{"formula": "the reaction Cu(iPr-amd)* → Cu(CH3CH(CH2)NC(CH3)NCH(CH3)CH3)* + H* on Al-terminated θ-CuAl2(001) precovered with 0.5 iPr-amd per nm²", "case": "1.83 nm² cell, iPr-amd: N,N'-diisopropylacetamidinate", "xc": "rev-vdW-DF2", "remark": "the surface itself rearranges", "d(C–H) at the transition state for the bond being cleaved [Å]": 1.52, "imaginary frequency of the transition state (magnitude, rigid slab) [cm⁻¹]": 1303, "Q_ads^TS (Bader, net) [e]": -2.14, "ZPE difference between transition state and initial state [eV]": -0.18}
{"formula": "antiparallel bilayer of GaSe-type AlSe on PtSe2 sliding from AbC AccA to AbC BaaB stacking", "case": "sites lettered from the bottom, anions in capitals, strained to a common lattice", "xc": "LDA", "remark": "not checked against measurements; the LDA lacks long-range dispersion", "interlayer binding energy (in AbC BaaB stacking) [meV/Å²]": 10.73}
{"formula": "initially bare rutile SnO2(110), after adsorbing 7.0 HF per nm²", "case": "removal of one surface atom as SnF4(g), 1.29 nm² cell", "xc": "r2SCAN+rVV10", "remark": "not checked against measurements; an upper bound; sensitive to the slab's thickness", "removal energy at the easiest site found, with any ligands taken from the surface [eV]": 5.16}
{"formula": "SiO₂/Si₃N₄ interface", "case": "N dangling bond (backed by two Si) with Se in place of the N (charge -2; 3.7 Å into the amorphous Si3N4 from the interface; nearest its centre are Se at 0.0 Å, Si at 2.4 Å and Si at 2.4 Å) in a stack", "xc": "PBEsol on HSE06 geometries", "remark": "atoms' shifts narrowly missed their lab check; one small model of the interface; atoms move off their sites", "change in Si 2p binding energy on introducing the defect (initial-state model, single atom, lower in value of 2 kinds of site 2.4 Å from the defect centre) [eV]": -1.44, "defect-induced initial-state Si 2p binding-energy shift for one atom 2.4 Å from the defect center (higher-valued of 2 site types at that distance) [eV]": -1.34, "initial-state Si 2p binding energy shift due to the defect, for a single atom 2.5 Å from the defect centre [eV]": -0.41, "change in N 1s binding energy on introducing the defect (initial-state model, single atom, lower in value of 2 kinds of site 2.7 Å from the defect centre) [eV]": -2.56, "defect-induced initial-state N 1s binding-energy shift for one atom 2.7 Å from the defect center (higher-valued of 2 site types at that distance) [eV]": -1.44, "initial-state N 1s binding energy shift due to the defect, for a single atom 2.9 Å from the defect centre [eV]": -1.79}
{"formula": "Bi solute at the CSL-matched Mo(110)‖Ru(0001) interface", "case": "one solute atom per 1.05 nm², matched at 15:16 surface cells, rotated by 24.7°, Ru strained by 3% and 0.9%", "xc": "r2SCAN", "remark": "not checked against measurements; an idealized interface, with no sites tried inside the Ru", "segregation energy at the most stable site, relative to a substitutional site in bulk Mo (negative = favorable segregation) [eV]": -0.84}
{"formula": "interstitial oxygen in amorphous In₂O₃", "case": "charge 0, as a peroxide ion, with O bonded to In at 2.21 Å, In at 2.42 Å, and O bonded to In at 2.25 Å, In at 2.32 Å, In at 2.56 Å", "xc": "r2SCAN", "remark": "a learned potential made the glass", "bond distance R_O–O [Å]": 1.495, "highest local vibrational mode frequency of the defect (harmonic, frozen host) [cm⁻¹]": 849, "average net Bader charge on that O [e]": -0.74}
{"formula": "amorphous oxide with a metal composition of In:Ga:Zn = 1:4:1", "case": "O atom (bonded to 2 In, 1 Ga and 1 Zn; 2.81 Å from the defect) at interstitial H (charge +1; as a hydroxyl; nearest metals Ga at 2.4 Å, Zn at 2.5 Å, In at 2.6 Å, In at 2.8 Å and Zn at 3.4 Å)", "xc": "HSE06 on r2SCAN geometries", "remark": "such values missed their lab check; a learned potential made the glass", "¹⁷O quadrupolar coupling constant C_Q [MHz]": 3.90}
{"formula": "silicon (amorphous, hydrogenated, 10 at.% H, cell formula H₁₂Si₁₀₈)", "case": "reaction Si-H + NH3 → Si-NH2 + H2 of one molecule with one Si-H bond, at one 1.5 Å bond picked as typical, with the attacked Si bonded to H at 1.50, Si at 2.35, Si at 2.36 and Si at 2.36 Å, and the leaving H to 1 Si", "xc": "r2SCAN+rVV10", "remark": "barely checked against measurements; a learned potential made the glass; some cells of the glass have a lower form; probably about 0.2 eV too low, to judge by coupled cluster on molecules; the highest of 2 saddles", "ΔE‡ (relative to the separated gas molecule and glass) [eV]": 1.56}
{"formula": "amorphous In-Ga-Zn oxide (In:Ga:Zn = 3:1:2)", "case": "Zn atom (bonded to 5 O; to 6 O without the defect; 3.45 Å from the defect) at an O vacancy holding one H (charge -1; as H on metal; the missing O was bonded to 1 In and 2 Zn; nearest metals Zn at 1.8 Å, Zn at 2.0 Å, In at 2.1 Å, In at 3.3 Å and Ga at 3.4 Å)", "xc": "HSE06 on r2SCAN geometries", "remark": "such values missed their lab check; a learned potential made the glass; it may ionize in a larger cell; metals trap two of the electrons, and in HSE06 such forms are almost never as stable as charge +1", "electric quadrupole interaction constant C_Q(⁶⁷Zn) [MHz]": 14.9}
{"formula": "amorphous oxide with a metal composition of In:Ga:Zn = 1:3:6", "case": "Zn atom (neighbours O at 1.95, 1.96 and 2.20 Å; H at 1.56 Å; nearest metal Zn at 2.73 Å; 1.56 Å from the defect) at an O vacancy holding one H (charge 0; as H on metal; the missing O was bonded to 1 Ga and 3 Zn; nearest metals Zn at 1.5 Å, Zn at 1.9 Å, Zn at 2.3 Å, Ga at 2.5 Å and In at 3.6 Å)", "xc": "HSE06 on r2SCAN geometries", "remark": "a learned potential made the glass; it may ionize in a larger cell; this form is never the stable one in HSE06", "s-channel spin population in the atom's projector augmented-wave sphere [electrons]": 0.016, "atomic p spin population (PAW sphere) [electrons]": 0.011, "local d spin magnetization in the PAW sphere [electrons]": 0.002}
{"formula": "Mg-substituted ZnS in the zinc blende structure, with a Mg cation site fraction of 33.3%", "case": "stress-free, one quasi-random Zn32Mg16S48 cell", "xc": "LDA", "remark": "not checked against measurements", "total energy relative to the wurtzite structure [meV per formula unit]": -0.7}
{"formula": "(CH₃)₃CNH₂* dissociation to CH₃C(CH₂)(CH₃)NH₂* + H* on O/Ru(0001) with 9.8 O atoms/nm²", "case": "1.02 nm² cell", "xc": "optB88-vdW//rev-vdW-DF2", "remark": "the same calculation in rev-vdW-DF2 missed its lab check on clean surfaces' barriers; any barrier to entering the layer is left out", "apparent activation barrier, referenced to the gas-phase reactant [eV]": -0.84}
{"formula": "Al", "sg": "Fm-3m", "case": "Mn on Al's site at the 1/2⟨110⟩ 60° dislocation, Burgers vector 1/2⟨110⟩, line along ⟨110⟩, glide plane (111), one defect per 8.5 Å of line", "xc": "r2SCAN on PBEsol geometries", "remark": "this method missed its lab check; relaxed with another moment than this method's", "defect–dislocation binding energy, positive for attraction [eV]": 0.06}
{"formula": "amorphous Ga-Zn-O with Ga:Zn = 5:1", "case": "O atom (bonded to 3 Ga at 1.83 to 1.95 Å), defect-free, quenched sample 6", "xc": "HSE06 on r2SCAN geometries", "remark": "such values missed their lab check; a learned potential made the glass", "¹⁷O quadrupolar coupling constant C_Q [MHz]": 5.63}
{"formula": "amorphous-phase WO₃", "case": "reaction W-O + H2S → W-SH + H-O of one molecule with one W-O bond, at one 1.93 Å bond picked as typical, with the attacked W bonded to 6 O, and the leaving O to 2 W at an angle of 109° to the bond", "xc": "rev-vdW-DF2 on r2SCAN+rVV10 geometries", "remark": "barely checked against measurements; a learned potential made the glass; its cells are open ones, with large voids; probably about 0.2 eV too low, to judge by coupled cluster on molecules; the search is unsure in glasses with a metal; the attacked bond doesn't fully break; a higher saddle may lie on the way", "ΔE‡ (relative to the separated gas molecule and glass) [eV]": 0.65, "barrier to reaction from the molecule's energetically most favourable state beside the bond [eV]": 1.11}
{"formula": "the aqueous cleavage of the Ti-O bond of Ti(OH)3-OTi(OH)3 (a cluster model of TiO2) by H3PO4", "case": "1 further explicit water, etchant at 1 mol/L, a path on which the metal first binds the new group", "xc": "ωB97M-V/SMD//B3LYP-D4", "remark": "this method missed its lab check; includes the metal's uptake of water; the metal may hold too few waters; forms with a further bridge, which can be much lower, were left out", "electronic energy of the reactant complex relative to the isolated reactants [kJ mol⁻¹]": -84.3, "ΔE_elec of TS1 (Ti-O formation) vs. separated reactants [kJ mol⁻¹]": -80.1, "electronic energy ΔE of intermediate 1 (bond unbroken, new ligand other than H₂O on the metal centre) with respect to the free reactants [kJ mol⁻¹]": -126.7, "E_el(TS2, H transfer) − E_el(separated reactants) [kJ mol⁻¹]": -62.5, "E_el(INT2) − E_el(separated reactants) with the bond intact and a new non-H2O ligand on the metal [kJ mol⁻¹]": -110.2, "ΔE‡_elec (separated reactants → TS3, Ti–O bond formation) [kJ mol⁻¹]": -74.3}
{"formula": "Mo(PhEt) adsorbed on Mo(321) precovered with 13.2 O per nm²", "case": "1.67 nm² cell, PhEt: ethylbenzene", "xc": "RPBE//rev-vdW-DF2", "remark": "the same calculation in rev-vdW-DF2 missed its lab check on clean surfaces; the layer has a lower arrangement that the search missed", "formation energy relative to Mo(s), CH₄(g) and H₂(g) [eV]": 8.48}
{"formula": "silicon", "sg": "Fd3̄m", "case": "Re on Si's site at the 90° Shockley partial, Burgers vector 1/6⟨112⟩, line along ⟨110⟩, glide plane (111), core structure: glide set, with the single-period reconstruction, one defect per 15.4 Å of line", "xc": "HSE06 on r2SCAN geometries", "remark": "not checked against measurements", "stable q (core site, E_F − E_V = E_g/2) [e]": -1, "thermodynamically stable defect charge state in bulk, midgap Fermi level [e]": -1, "charge transition level ε(0/-1) at the dislocation core, relative to the bulk VBM [eV]": 0.47, "(0/-1) transition level above the bulk valence band maximum for the defect in bulk material [eV]": 0.48}
{"formula": "corundum (aluminum oxide)", "case": "pair made of N at the O position and Cu at an interstitial site, charge +3, spin 3/2, about C1 symmetry, nucleus: Al with 5 O at 1.78 to 2.03 Å, 1 N at 1.99 Å and 1 Cu at 2.28 Å, 1.99 Å from the atom with the most spin", "xc": "PBEsol on HSE06 geometries", "remark": "the isotropic part lacks core polarization", "²⁷Al Fermi contact coupling A_iso [MHz]": -7.87, "²⁷Al dipolar hyperfine coupling b (A_∥ = a_iso + 2b) [MHz]": 0.92}
{"formula": "AlAs₈Ga₇", "sg": "F4̄3m", "case": "Re at the Al position, an ordered alloy, with the pure elements as reservoirs", "xc": "rev-vdW-DF2 with HSE06 band edges", "remark": "not checked against measurements", "ΔH_f (E_F = E_VBM + E_g/2) [eV]": 3.50, "favored charge state for the Fermi level at the gap center [e]": 0.00}
{"formula": "H–N bond cleavage in adsorbed NH, leaving H* and N*, on RuAl(110) with mixed Al/Ru termination", "xc": "harmonic transition-state theory on r2SCAN+rVV10//rev-vdW-DF2", "remark": "the same calculation in rev-vdW-DF2 missed its lab check on barriers; the slab's lower magnetic state isn't used", "log10 of the forward rate coefficient in s⁻¹ at 200 °C": 1.0, "log10 of the forward rate coefficient in s⁻¹ at 300 °C": 3.2, "log10 of the forward rate coefficient in s⁻¹ at 400 °C": 4.7, "log10 of the reverse reaction rate per site in s⁻¹ at unit coverages and 300 °C": -0.1}
{"formula": "Ag diffusion along the coincidence interface of Cu(111) with Ta-terminated trigonal Ta2N(0001)", "case": "matched at 13:9 surface cells, rotated by 13.9°, Ta2N strained by -1.2% and -1.2%", "xc": "RPBE", "remark": "the same calculation in r2SCAN missed its lab check; an idealized interface", "energy of the segregated solute minus that at its most stable site in bulk Cu [eV]": -0.35}
{"formula": "bare β-Ga2O3(010)", "case": "C atom (bonded to 2 C and N) of intact adsorbed aniline, coverage 0.73 per nm²", "xc": "HSE06 ΔSCF on r2SCAN+rVV10 geometries", "remark": "not checked against measurements; the surface is metastable, as it has a lower form", "C 1s binding energy shift vs. C bound to N and 2 C in gaseous aniline [eV]": 0.85}
{"formula": "Σ3 (111)[11̄0] symmetric tilt CSL boundary in CsCl-type IrAl with Al substituted by Co", "case": "one solute atom per 0.62 nm²", "xc": "r2SCAN", "remark": "not checked against measurements; the fracture surfaces are metastable", "Rice-Wang embrittlement energy per solute atom, signed negative for embrittlers and positive for cohesion enhancers, solute at its lowest-energy site on either fracture surface [eV]": 0.01, "W_sep(segregated) − W_sep(clean), solute at the lowest-energy site on either fracture surface [J/m²]": 0.00, "E(solute at its most stable site on either fracture surface) − E(solute substituted in bulk IrAl) [eV]": 0.41}